Computed values

[r²SCAN+U] AlBeMoO4 in #62: maximum local moment m_max = 1.76 μB, saturation magnetic polarisation J_s = 0.00 T, energetic preference for ferromagnetism over the lowest-lying alternative ordering = -16 meV per magnetic atom
[DFT (r2SCAN)] Li4Ba2Fe2Al2As5P in Pmm2: maximum local moment m_max = 2.79 μB, saturation magnetic polarisation J_s = 0.00 T, abs(P(E_F)) = 0.00 %, energetic preference for ferromagnetism over the lowest-lying alternative ordering = -362 meV per magnetic atom
[r²SCAN+rVV10] IrO4Sn in #14: maximum local moment m_max = 0.21 μB, saturation magnetic polarisation J_s = 0.00 T, abs(P(E_F)) = 0.00 %, energetic preference for ferromagnetism over the lowest-lying alternative ordering = -5 meV per magnetic atom
[r²SCAN+rVV10] AlBiMnSc2 in #4: maximum local moment m_max = 3.68 μB, saturation magnetic polarisation J_s = 0.00 T, abs(P(E_F)) = 0.00 %, energetic preference for ferromagnetism over the lowest-lying alternative ordering = -137 meV per magnetic atom
[r²SCAN+U+rVV10] MnNbP2O6 in P1: maximum local moment m_max = 4.23 μB, saturation magnetic polarisation J_s = 0.00 T, energetic preference for ferromagnetism over the lowest-lying alternative ordering = -2 meV per magnetic atom
[r²SCAN+rVV10] CrTe4V in #14: maximum local moment m_max = 2.89 μB, saturation magnetic polarisation J_s = 0.39 T, abs(P(E_F)) = 18 %, energetic preference for ferromagnetism over the lowest-lying alternative ordering = 15 meV per magnetic atom
[r²SCAN+U] Fe4In2NaO12Sb in #146: maximum local moment m_max = 4.00 μB, saturation magnetic polarisation J_s = 0.00 T, energetic preference for ferromagnetism over the lowest-lying alternative ordering = -115 meV per magnetic atom
[DFT (r2SCAN)] CaSc2Si2 in #64 (remark: the magnetic order is undecided): maximum local moment m_max = 0.26 μB, saturation magnetic polarisation J_s = 0.05 T, abs(P(E_F)) = 60 %
[r²SCAN+U] CuInO6Tc2 in #146: maximum local moment m_max = 1.58 μB, saturation magnetic polarisation J_s = 0.00 T, energetic preference for ferromagnetism over the lowest-lying alternative ordering = -156 meV per magnetic atom
[r²SCAN+U] KV4O8(PO4)·4H2O in #13: maximum local moment m_max = 0.67 μB, saturation magnetic polarisation J_s = 0.00 T, energetic preference for ferromagnetism over the lowest-lying alternative ordering = -12 meV per magnetic atom
[DFT (r2SCAN)] CrTe in #216: maximum local moment m_max = 3.74 μB, saturation magnetic polarisation J_s = 0.77 T, abs(P(E_F)) = 100 %, energetic preference for ferromagnetism over the lowest-lying alternative ordering = 206 meV per magnetic atom; vs expt.: CrTe (NiAs type, P63/mmc): ordered moment = 2.45 μB (for Cr), saturation magnetisation = 0.31 T (293 K)
[DFT (r2SCAN)] Sc6V6C2NH in #46 (remark: the magnetic order is undecided): maximum local moment m_max = 1.60 μB, saturation magnetic polarisation J_s = 0.03 T, abs(P(E_F)) = 38 %
[r²SCAN+rVV10] RhVS4 in P4122 (remark: the magnetic order is undecided): maximum local moment m_max = 0.09 μB, saturation magnetic polarisation J_s = 0.00 T, abs(P(E_F)) = 45 %, energetic preference for ferromagnetism over the lowest-lying alternative ordering = 0.3 meV per magnetic atom
[hybrid DFT (HSE06)] LaNa3O12Os2Si2 in #201: maximum local moment m_max = 1.35 μB, saturation magnetic polarisation J_s = 0.00 T, energetic preference for ferromagnetism over the lowest-lying alternative ordering = -64 meV per magnetic atom
[r²SCAN+U] HgNiO2 in #194: maximum local moment m_max = 1.69 μB, saturation magnetic polarisation J_s = 0.00 T, energetic preference for ferromagnetism over the lowest-lying alternative ordering = -12 meV per magnetic atom
[DFT (r2SCAN)] Mn2Mo in #194: maximum local moment m_max = 2.87 μB, saturation magnetic polarisation J_s = 0.00 T, abs(P(E_F)) = 0.00 %